At the r2SCAN+rVV10 level, the reaction [C2H6N]* + HfCl4 → Cl* + [C2H6N]HfCl3* at a full inhibitor layer of (dimethylamino)trimethylsilane (bound by SiMe3(NMe2) → SiC3H9* + C2H6N*; 1.2 per nm²) on W(110) with a (2×1) array of threefold-coordinated O adatoms at a coverage of 0.5 ML (lateral cell area: 1.70 nm²) (remark: an unconfirmed saddle; other bonds change too) shows a reacting Hf-N distance at the transition state of 3.20 Å, a reacting Hf-Cl distance at the transition state of 2.36 Å and a reacting Cl-W distance at the transition state of 3.83 Å.